First-principles data

According to DFT-HSE06, TaV3Pt4Al4 [P-43m] has an energy of formation of -0.69 eV/atom.
According to SevenNet-0+D3(BJ) (machine-learned potential), BrGaSe [P2<sub>1</sub>/m, no. 11] (remark: doubtful: it relaxed to a cell whose proportions differ from the given one's by over 8%) has an energy of formation of -0.82 eV/atom.
According to optB88-vdW, Cu2IrAg [Pmmm] has an energy of formation of 0.20 eV/atom.
According to DFT-HSE06, CuScY [P4/nmm, no. 129] has an energy of formation of -0.16 eV/atom.
At the LAK level, Co<sub>4</sub>Ge<sub>4</sub>LuY [Cmmm, no. 65] (remark: doubtful: it includes the strain energy of another functional's geometry) shows an energy of formation of -0.36 eV/atom.
According to MS-PBEl, AgAl<sub>3</sub>Ti<sub>2</sub> [P3m1, no. 156] has an energy of formation of -0.13 eV/atom.
At the PBEsol+D3(BJ) level, Al<sub>4</sub>BrClI<sub>2</sub>Se<sub>4</sub> [P1, no. 1] (remark: doubtful: it includes the strain energy of another functional's geometry) shows an energy of formation of -0.96 eV/atom.
According to DFT-HSE06, FeNi<sub>3</sub>Zr<sub>8</sub> [P422, no. 89] has an energy of formation of -0.12 eV/atom.
According to SG4, Hf<sub>2</sub>Se<sub>4</sub>Te<sub>2</sub>Ti [P3m1, no. 156] (remark: doubtful: it includes the strain energy of another functional's geometry) has an energy of formation of -1.09 eV/atom.
According to DFT-r2SCAN, B<sub>6</sub>MgNb<sub>2</sub> [P6/mmm, no. 191] has an energy of formation of -0.63 eV/atom.
At the DFT-HSE06 level, MoW2N3 [R32] shows an energy of formation of -0.11 eV/atom.
According to MS1, BNbRu [P-62m, no. 189] (remark: doubtful: it includes the strain energy of another functional's geometry) has an energy of formation of -0.53 eV/atom.
At the PET-OMat-S (machine-learned potential) level, B19 NbPt shows an energy of formation of -0.63 eV/atom.
At the r2SCAN-L level, LaSbSc [I4/mmm, no. 139] shows an energy of formation of -0.96 eV/atom.
At the DFT (LDA) level, CsI<sub>3</sub>K<sub>2</sub> [P-3m1, no. 164] (remark: doubtful: it includes the strain energy of another functional's geometry) shows an energy of formation of -1.75 eV/atom.
According to r2SCAN+rVV10, BaO<sub>6</sub>SnW [P312, no. 149] has an energy of formation of -2.47 eV/atom.
According to DFT-HSE06, LaSiTa [P4/nmm, no. 129] (remark: doubtful: it includes the strain energy of another functional's geometry) has an energy of formation of -0.61 eV/atom.
According to DFT (LDA), C<sub>4</sub>Sn<sub>3</sub>Ti [P3m1, no. 156] has an energy of formation of 0.60 eV/atom.
According to DFT-HSE06, Br<sub>6</sub>Rb<sub>2</sub>S [Fm-3m, no. 225] has an energy of formation of -0.87 eV/atom.
According to rVV10, Ge<sub>2</sub>SSeSn<sub>2</sub>Te<sub>2</sub> [Pm, no. 6] has an energy of formation of -0.28 eV/atom.
According to DFT-PBEsol, CHfN<sub>3</sub>Nb<sub>3</sub> [Pm-3m, no. 221] has an energy of formation of -1.26 eV/atom.
According to DFT-PBEsol, BaCa<sub>2</sub>Cs<sub>2</sub>Se<sub>4</sub> [C2/m, no. 12] has an energy of formation of -1.62 eV/atom.
At the DFT-PBEsol level, As<sub>2</sub>In<sub>3</sub>S [P-3m1, no. 164] shows an energy of formation of -0.23 eV/atom.
According to PET-OMAD-S (machine-learned potential), C<sub>2</sub>GaNb<sub>3</sub> [P6<sub>3</sub>/mmc, no. 194] has an energy of formation of -0.62 eV/atom.